PdNiGeSi (Pmn2_1)
functional: PBEsol
a: 3.448 Å
unit-cell parameter b: 5.451 Å
c-axis lattice parameter: 5.912 Å
density: 7.945 g/cc
average distance from each atom to its closest neighbor: 2.361 Å
minimum distance between any two atoms: 2.323 Å

YAl2Ge2 (P-3m1), Sb incorporated on the Ge sublattice (SbGe), 1 of 12 replaced
functional: r2SCAN
a: 4.284 Å
c-axis lattice parameter: 6.626 Å
doped-site bond distance d_avg, averaged over the 4 nearest neighbours: 2.724 Å
relative change in mean atomic volume: 2.287 %

wurtzite zinc monoselenide
functional: PBEsol
a: 3.974 Å
c-axis lattice parameter: 6.530 Å
density: 5.368 g/cc
average distance from each atom to its closest neighbor: 2.438 Å
minimum distance between any two atoms: 2.438 Å
observed: a = 4 Å (wurtzite, metastable phase), density = 5.26 g/cm³ (wurtzite, 300 K)

CaPbS2 (R-3m), Bi incorporated on the S sublattice (BiS), 1 of 14 replaced
functional: PBEsol
a: 4.116 Å
c-axis lattice parameter: 20.31 Å
doped-site bond distance d_avg, averaged over the 6 nearest neighbours: 3.073 Å
relative change in mean atomic volume: 2.460 %

andalusite (Al2SiO5), Sn incorporated on the Al sublattice (SnAl) (5-fold site), 1 of 8 replaced
functional: PBE
a: 8.232 Å
unit-cell parameter b: 8.174 Å
c-axis lattice parameter: 5.659 Å
doped-site bond distance d_avg, averaged over the 5 nearest neighbours: 2.127 Å
relative change in mean atomic volume: 7.809 %

GaAlPSb (R3m), Ge substituting for Al, 1 in 7
functional: PBEsol
a: 4.123 Å
c-axis lattice parameter: 20.11 Å
doped-site bond distance d_avg, averaged over the 4 nearest neighbours: 2.539 Å
relative change in mean atomic volume: 0.473 %

Mg2Zn3O5 (Cm), Ag substituting for Zn (site 3 of 3), 1 in 9
functional: LDA
a: 10.62 Å
unit-cell parameter b: 3.215 Å
c-axis lattice parameter: 7.851 Å
doped-site bond distance d_avg, averaged over the 4 nearest neighbours: 2.170 Å
relative change in mean atomic volume: 1.758 %

ZrTiNbN3 (Imm2)
functional: PBE
a: 3.121 Å
unit-cell parameter b: 4.433 Å
c-axis lattice parameter: 9.435 Å